Si–O bond scission in SiF<sub>3</sub>-OSiH<sub>3</sub>, a molecular model of SiO<sub>2</sub>, via acidic hydrolysis with H<sub>3</sub>O⁺ in water, 1 further explicit water, etchant at 1 mol/L, associative path
functional: ωB97M-V/SMD//B3LYP-D4
remark: this method missed its lab check; a structure keeps a stray imaginary mode; with so few waters the separated reactants lie too high, so the etchant seems too reactive
electronic energy of the second intermediate relative to the separated reactants (adduct): 15.0 kJ/mol